{"formula": "Al2As3In3P2", "sg": "Cm, No. 8", "case": "Al_P⁰ center (site 2 of 2), 30-atom cell, chemical potentials of the pure elements", "xc": "DFT-PBEsol", "remark": "doubtful", "ΔE_f [eV]": 2.96}
{"formula": "Ge13Si", "sg": "R3m, No. 160", "case": "Vac_Ge⁰ center (site 2 of 13), 42-atom simulation cell, Ge-rich chemical potentials", "xc": "DFT-PBEsol", "remark": "doubtful", "ΔE_f [eV]": 2.15}
{"formula": "MoSeTe", "sg": "P-6m2, No. 187", "case": "Mo_i⁰ center, -0.75% biaxial (0001) strain, 24-atom supercell, elemental reference states", "xc": "rev-vdW-DF2", "ΔE_f [eV]": 3.18}
{"formula": "Ta3NbC4", "sg": "Cmmm", "case": "neutral Nb-on-Ta antisite (site 1 of 2), 32-atom cell, from the pure elements", "xc": "PET-OMat-S (machine-learned potential)", "ΔE_f [eV]": 0.20}
{"formula": "CGa2S", "sg": "Cm, No. 8", "case": "Vac_C⁰ center, +3.6% biaxial strain in the (10-10) plane of the ordered structure, 32-atom supercell, referenced to the pure elements", "xc": "PET-OMat-S+D3(BJ) (machine-learned potential)", "ΔE_f [eV]": 0.39}
{"formula": "CGe2Si", "sg": "P-4m2, No. 115", "case": "C_Si⁰ center, 32-atom cell, chemical potentials of the pure elements", "xc": "DFT-r2SCAN", "ΔE_f [eV]": 0.47}
{"formula": "GeHg4Se8Sn", "sg": "C2, No. 5", "case": "Ge_Se⁰ center (site 1 of 4), 28-atom cell, chemical potentials of the pure elements", "xc": "DFT-r2SCAN", "remark": "doubtful: it includes the strain energy of another functional's geometry", "ΔE_f [eV]": 1.41}
{"formula": "CHf4N2Si", "sg": "C2/m, No. 12", "case": "C_i⁰ center, 24-atom cell, chemical potentials of the pure elements", "xc": "revPBE", "remark": "doubtful: it includes the strain energy of another functional's geometry", "ΔE_f [eV]": 0.81}
{"formula": "HfAl3", "sg": "C2/m", "case": "neutral Hf vacancy, 32-atom cell, Al-rich", "xc": "DFT-r2SCAN", "ΔE_f [eV]": 0.61}
{"formula": "fluorite-type nickel disilicide", "case": "Vac_Ni⁰ center, 24-atom simulation cell, Si-rich chemical potentials", "xc": "PET-OMat-S (machine-learned potential)", "ΔE_f [eV]": 1.44}
{"formula": "LaGa2", "sg": "P6/mmm", "case": "neutral N interstitial, 24-atom cell, Ga-rich", "xc": "r2SCAN+D4", "remark": "doubtful: it includes the strain energy of another functional's geometry", "ΔE_f [eV]": -0.96}
{"formula": "Nb4C2PS", "sg": "P-6m2", "case": "neutral S vacancy, under +2.4% of biaxial strain in the (0001) plane, 32-atom cell, from the pure elements", "xc": "PET-MAD-S 1.6 (machine-learned potential)", "ΔE_f [eV]": 3.05}